{"compound": "a-SiO2 (4.1 OH/nm²)", "system": "reaction O-H* + Ru(tmm)(CO)3 → O-Ru(CO)3(tmm·H)* (Ru(tmm)(CO)3 = tricarbonyl(trimethylenemethane)ruthenium) at a full inhibitor layer of pivalic acid (bound by tBuCOOH + OH* → C5H9O2* + H2O; 2.8 per nm²), cell footprint 1.45 nm², gas pressure set to 10 Pa", "method": "transition-state theory on HSE06-D3(BJ)//r2SCAN+rVV10", "remark": "not checked against measurements; one patch of a glass that a learned potential made; the product can fall back, so it assumes a further step that takes 1 s; the slab has a lower form; with estimated vibrations", "log10 of the site-normalised net rate (s⁻¹) at 150 °C, parallel reactions not considered": -23.6, "log10 of the site-normalised net rate (s⁻¹) at 250 °C, parallel reactions not considered": -21.1, "log10 of the site-normalised net rate (s⁻¹) at 350 °C, parallel reactions not considered": -20.0}